Computed values

r2SCAN gives Li$_2$Fe$_3$Ni$_9$Si$_4$P$_3$ (P$\bar{6}$, hexagonal) a theoretical VBM–CBM gap of 0.00 eV.
an optimally tuned hybrid predicts that KMgPO$_4$ (magnesium potassium phosphate) (P2$_1$/c, monoclinic) has a theoretical VBM–CBM gap of 8.90 eV.
HSE06 predicts that YCuS$_2$ (P2$_1$2$_1$2$_1$, orthorhombic) has a theoretical VBM–CBM gap of 2.10 eV.
HSE06 predicts that TlPtF$_3$ (Pm$\bar{3}$m, cubic) has a theoretical VBM–CBM gap of 2.20 eV.
HSE06 predicts that Cs$_2$HgSiF$_6$ (Fm$\bar{3}$m, cubic) has a theoretical VBM–CBM gap of 5.61 eV.
r2SCAN+U gives LiUNbO6 (P21/c) a theoretical VBM–CBM gap of 2.47 eV.
HSE06 predicts that NaIO$_4$ (sodium metaperiodate) (P2$_1$/c, monoclinic) has a theoretical VBM–CBM gap of 2.99 eV.
r2SCAN+U predicts that Mn2VOF5 (Pmn21) has a theoretical VBM–CBM gap of 1.42 eV.
r2SCAN predicts that LaAg$_4$Sb$_2$ (R$\bar{3}$m, rhombohedral) (spin-unpolarized) has a theoretical VBM–CBM gap of 0.00 eV.
HSE06 gives HfZr$_2$Se$_2$S$_4$ (P$\bar{3}$m1, trigonal) a theoretical VBM–CBM gap of 0.86 eV.
r2SCAN+U gives VReBr$_6$ (R$\bar{3}$, rhombohedral) a theoretical VBM–CBM gap of 1.04 eV.
PBE predicts that Sb$_2$O$_3$ (diantimony trioxide) (F$\bar{4}$3m, cubic) has a theoretical VBM–CBM gap of 0.00 eV. Measurements on Sb2O3 (senarmontite, Fd-3m) find a band gap of 4.2 eV.
rev-vdW-DF2 gives ordered Se$_4$I$_{0.5}$Br$_{0.5}$ (P1, triclinic) a theoretical VBM–CBM gap of 0.77 eV.
r2SCAN predicts that PtZnGa (P4$_2$/mmc, tetragonal) has a theoretical VBM–CBM gap of 0.00 eV.
DD-r2SCANH with spin-orbit coupling predicts that Ba2SrPb2O7 (Pca21) has a theoretical VBM–CBM gap of 2.02 eV.
HSE06 gives CdCO$_3$ (cadmium(II) carbonate) (P$\bar{6}$2c, hexagonal) a theoretical VBM–CBM gap of 4.38 eV.